{"compound": "substitutional In on the W site in amorphous W64B20N16", "system": "mean value over the sites sampled", "method": "PBEsol on r2SCAN geometries", "remark": "not checked against measurements; a learned potential made the glass; only 1 site gave a value; sites were chosen for an easy hop of the host's atom", "binding energy with an adjacent tungsten vacancy, positive when binding is favorable [eV]": 0.89, "migration barrier into a neighboring W vacancy [eV]": 0.17, "Ea(vacancy hop) − Ea(W self-hop), from barrier difference minus vacancy binding [eV]": -1.42}
{"compound": "substitutional Bi on the W site in amorphous Ni55W45", "system": "mean value over the sites sampled", "method": "DFT (r2SCAN)", "remark": "not checked against measurements; a learned potential made the glass; only 1 site gave a value; sites were chosen for an easy hop of the host's atom", "binding energy with an adjacent tungsten vacancy, positive when binding is favorable [eV]": 1.17}
{"compound": "substitutional Na on the W site in amorphous W50Si20N30", "system": "mean value over the sites sampled", "method": "RPBE on r2SCAN geometries", "remark": "not checked against measurements; a learned potential made the glass; some hops differ from the host atom's; only 2 sites gave a value; sites were chosen for an easy hop of the host's atom", "binding energy with an adjacent tungsten vacancy, positive when binding is favorable [eV]": 0.52}
{"compound": "substitutional Ir on the W site in amorphous W39Si23N38", "system": "mean value over the sites sampled", "method": "DFT (r2SCAN)", "remark": "not checked against measurements; a learned potential made the glass; only 2 sites gave a value; sites were chosen for an easy hop of the host's atom", "binding energy with an adjacent tungsten vacancy, positive when binding is favorable [eV]": -0.16, "Ea(vacancy hop) − Ea(W self-hop), from barrier difference minus vacancy binding [eV]": 0.14}